Simulation summary

1. ZnIn2Se4 (P-42m), +2% biaxial strain in the (001) plane: PET-OMat-S (machine-learned potential) E(ε) − E(0) 3.075 meV per atom, mean in-plane stress (negative in compression) 0.886 GPa
2. trigonal Ga3Al3TeSe2S3 (P31m), biaxially strained by -1% in the (0001) plane: PET-OMat-S+D3(BJ) (machine-learned potential) E(ε) − E(0) 1.848 meV per atom, mean in-plane stress (negative in compression) -1.237 GPa
3. GaAl4P2As3 (I-4m2), -1.5% uniaxial strain along [110]: LDA E(ε) − E(0) 1.241 meV per atom, uniaxial stress σ (positive in tension) -1.218 GPa
4. orthorhombic K4IBrCl2F4 (Amm2), (001)-plane biaxial strain: -4.5%, cell clamped out of plane: r²SCAN E(ε) − E(0) 18.55 meV per atom, mean in-plane stress (negative in compression) -3.127 GPa
5. rhombohedral SrMgC2O6 (R-3), biaxially strained by +1% in the (0001) plane: GGA-PBEsol E(ε) − E(0) 1.304 meV per atom, mean in-plane stress (negative in compression) 1.827 GPa
6. HgZn4Se2Te3 (R3m), +2.4% uniaxial strain along [11-20]: Hartree-Fock E(ε) − E(0) 3.230 meV per atom, uniaxial stress σ (positive in tension) 1.393 GPa
7. antiperovskite Sr3NSb, (001)-plane biaxial strain: -3%, cell clamped out of plane: GGA-PBEsol E(ε) − E(0) 22.09 meV per atom, mean in-plane stress (negative in compression) -4.594 GPa
8. trigonal BiTeF (P3m1), +1.6% axial strain in the [11-20] direction: r2SCAN+D3(BJ)-ATM+SOC E(ε) − E(0) 1.191 meV per atom, uniaxial stress σ (positive in tension) 0.945 GPa
9. monoclinic Mo3WO12 (Cm), biaxially strained by +2.4% in the (001) plane: GGA-PBEsol E(ε) − E(0) 5.499 meV per atom
10. rhombohedral Sn7Se5Te2 (R-3m), shear strain of +6.75% between the [11-20] and [0001] directions: HSE06 E(ε) − E(0) 19.51 meV per atom, shear stress component 3.229 GPa
11. orthorhombic CoPS (Pmn21), +2% axial strain in the [100] direction: PET-OMat-S (machine-learned potential) E(ε) − E(0) 3.213 meV per atom, uniaxial stress σ (positive in tension) 3.793 GPa
12. Cu2ZnGeTe4 (I-4), +2% uniaxial strain along [100]: LDA E(ε) − E(0) 1.587 meV per atom, uniaxial stress σ (positive in tension) 0.995 GPa
13. rhombohedral InS (R-3m), biaxially strained by -1% in the (0001) plane: r2SCAN+D3(BJ) E(ε) − E(0) 1.752 meV per atom, mean in-plane stress (negative in compression) -1.028 GPa
14. alpha-PbO2-type SnO2 (Pbcn), shear strain of +1.8% between the [010] and [100] directions: r²SCAN E(ε) − E(0) 1.519 meV per atom, shear stress component 2.279 GPa
15. rhombohedral InAl3N4 (R3m), biaxially strained by +3.6% in the (0001) plane: GGA-PBEsol E(ε) − E(0) 34.21 meV per atom, mean in-plane stress (negative in compression) 12.55 GPa
16. wurtzite ZnTe (P63mc), +1.12% shear strain between [0001] and [1-100]: PBEsol+D3 E(ε) − E(0) 0.194 meV per atom, shear stress component 0.201 GPa
17. trigonal MgZnS2 (P3m1), +3% strain along [1-100], no Poisson relaxation: PET-MAD-S 1.6 (machine-learned potential) E(ε) − E(0) 5.816 meV per atom, uniaxial stress σ (positive in tension) 2.898 GPa
18. tetragonal HfTiO4 (I41md), +3.6% axial strain in the [001] direction: r²SCAN E(ε) − E(0) 17.24 meV per atom, uniaxial stress σ (positive in tension) 13.02 GPa
19. rhombohedral Cd2Hg2ZnSe5 (R3m), biaxially strained by +2.4% in the (10-10) plane: Stillinger-Weber (force field) E(ε) − E(0) 9.022 meV per atom, mean in-plane stress (negative in compression) 2.219 GPa
20. orthorhombic CoSi (Pnma), +1% strain along [010], no Poisson relaxation: GFN1-xTB (tight binding) (remark: doubtful: it relaxed to a cell whose proportions differ from the given one's by over 8%) E(ε) − E(0) 0.721 meV per atom, uniaxial stress σ (positive in tension) 1.719 GPa
21. tetragonal GeSiC2 (P-4m2), biaxially strained by +1% in the (001) plane: GFN1-xTB (tight binding) E(ε) − E(0) 2.306 meV per atom, mean in-plane stress (negative in compression) 3.111 GPa
22. Sc2InAl2N5 (R-3m), -1.2% biaxial strain in the (0001) plane: PET-MAD-S 1.6 (machine-learned potential) E(ε) − E(0) 5.102 meV per atom, mean in-plane stress (negative in compression) -6.733 GPa
23. rhombohedral InGaZnO4 (R3m), shear strain of +1.5% between the [0001] and [11-20] directions: r²SCAN E(ε) − E(0) 0.511 meV per atom, shear stress component 0.952 GPa
24. SrCaO2 (I41/amd), +3% uniaxial strain along [110], other dimensions held: MACE-MPA-0 (machine-learned potential) E(ε) − E(0) 7.193 meV per atom, uniaxial stress σ (positive in tension) 4.701 GPa